We ran rev-vdW-DF2//r2SCAN+rVV10 on the reaction OH(surface) + HCl(g) → Cl(surface) + H2O(g) on α-quartz SiO2(10-10) with 7.6 vicinal silanols per nm², after replacing 0.8 OH per nm² by Cl (1.31 nm² cell) (remark: not checked against measurements) and found that its average reaction energy from zero to this coverage is 0.50 eV. We ran PBEsol ΔSCF on r2SCAN+rVV10 geometries on a C atom (in a molecule with no bond to the surface; bonded to 4 C; one of 2 alike) of intact adsorbed 2,2,6,6-tetramethyl-3,5-heptanedione (enol) on β-Si3N4 (0001) facet functionalized with NH2 at 6.0/nm² and NH at 6.0/nm² (coverage 0.67 per nm²) (remark: not checked against measurements) and found that its core-level C 1s binding-energy shift (relative to C bonded to 4 C in gaseous Hthd, a mean over 2 such atoms) is -0.94 eV.